Computed values

[PBE+D3] Tl2Ba2CuO6 (Cmce), -2.4% biaxial strain in the (001) plane: density of states within about 0.4 eV of the Fermi level = 0.155 states/eV per atom, energy relative to the unstrained cell = 9.023 meV/atom, mean in-plane stress, positive in tension = -3.787 GPa
[DFT-r2SCAN] LaYTi2O6 (P4/mmm, No. 123), pressure: 1.5 GPa: density of states within about 0.2 eV of the Fermi level = 0.406 states/eV per atom